Sr₃Ir₇Zn₂ [R3̄m]
functional: DFT-r2SCAN
elastic stiffness C14: 8.9 GPa

Pb₂HgSnBr₈ [P2/m]
functional: r2SCAN+rVV10
electric field gradient Vzz at Hg: 4.12 ×10²¹ V/m²
η of the EFG at Hg: 0.89
Hg quadrupolar coupling magnitude: 38.5 MHz
frequency of the uppermost Hg NQR line: 21.7 MHz

Ti3CrCo2 [Cmmm]
functional: r2SCAN + SOC
magnetic anisotropy energy density: 0.057 MJ/m³
E_MAE: 0.0097 meV per magnetic atom
magnetic anisotropy field HK: 0.46 T

Y₃Rh₂IrIn₃ [P6̄2m]
functional: DFT-r2SCAN
electric field gradient Vzz at Ir: 15.7 ×10²¹ V/m²
η of the EFG at Ir: 0.00

C₁₂H₁₀Cl₂Cu₂N₂ [P2₁/c]
functional: r2SCAN+rVV10 shifted to the HSE06 gap
direct optical absorption coefficient α at λ = 589 nm: 7.5 per μm

FeNiRh₂ [I4̄m2]
functional: r2SCAN + SOC
magnetic anisotropy energy density: -1.06 MJ/m³
E_MAE: -0.17 meV per magnetic atom

tetragonal bismuth oxyiodide
functional: HSE06 + SOC
intrinsic S at T = 900 K (DOS scattering model): -1042 μV/K

TiIrZnAl [F-43m]
functional: GW (G0W0 from r2SCAN)
theoretical Eg^SOC: 0.44 eV

FeAl₂Si₂ [C2/m]
functional: DFT-r2SCAN
elastic stiffness C11: 281 GPa
elastic stiffness C12: 96.9 GPa
elastic stiffness C13: 63.9 GPa
elastic stiffness C22: 205 GPa
elastic stiffness C23: 89.7 GPa
elastic stiffness C33: 262 GPa

AlAsP (P content 12.5%)/InAlP (In content 43.75%), coherently strained to (001)-oriented GaAs
functional: HSE06 + SOC
CBM of In₀.₄₃₇₅Al₀.₅₆₂₅P relative to AlAs₀.₈₇₅P₀.₁₂₅: 0.078 eV

Ba₅NbN₄F₂ [Amm2]
functional: DFT-r2SCAN
F 2p electron count per atom (filled states): 5.7
mean energy of the filled fluorine 2p states measured from the valence band edge: -7.14 eV

Ba2AuIn [P4/mmm]
functional: DFT-r2SCAN
η of the EFG at Ba: 0.27
electric field gradient Vzz at Au: 7.83 ×10²¹ V/m²
η of the EFG at Au: 0.00